r2SCAN+rVV10 predicts that AgAuSn [I4mm] (remark: doubtful: it includes the strain energy of another functional's geometry) has an energy difference ΔE with respect to the F-43m phase of 14.39 meV/atom. LDA predicts that HfPtGe [P-62m, #189] (remark: doubtful: it includes the strain energy of another functional's geometry) has an energy difference ΔE with respect to the F-43m phase of 84.32 meV/atom. sX-LDA gives ZrAuGa [P63/mmc, #194] (remark: doubtful: it includes the strain energy of another functional's geometry) an energy difference ΔE with respect to the F-43m phase of -58.49 meV/atom. TPSS gives MgCuP [P4/nmm, #129] (remark: doubtful: it includes the strain energy of another functional's geometry) an energy difference ΔE with respect to the F-43m phase of -107.3 meV/atom. HISS predicts that TiPtSi [P-62m, #189] (remark: doubtful: it includes the strain energy of another functional's geometry) has an energy difference ΔE with respect to the F-43m phase of 47.64 meV/atom. r²SCAN gives HfPtSi [P-62m, #189] (remark: doubtful) an energy difference ΔE with respect to the F-43m phase of 18.03 meV/atom. r²SCAN gives CuInSn [P4/nmm, #129] (remark: doubtful) an energy difference ΔE with respect to the F-43m phase of 8.34 meV/atom.